First-principles data

Q: What does r2SCAN+rVV10 give for C₁₅H₁₂BrFN₂O₄ in P1, triclinic?
A: The bulk over shear modulus is 2.26, the longitudinal sound speed is 3.38 km/s, the transverse sound speed is 1.78 km/s, the mean sound speed is 1.99 km/s, the Debye temperature is 274 K and the minimum lattice thermal conductivity is 0.83 W/(m K).

Q: What does r2SCAN give for HfTaNb₂ in Fm-3m, cubic?
A: The unscreened plasma energy of free electrons is 7.71 eV, the lowest plasmon is 13.20 eV, the plasmonic quality −ε1/ε2 at 633 nm is 1.1, the sunlight absorbed by an opaque piece is 30 %, the daylight through a 10 nm film is 47 % and the mean interband ε2 from 800 to 2500 nm is 22.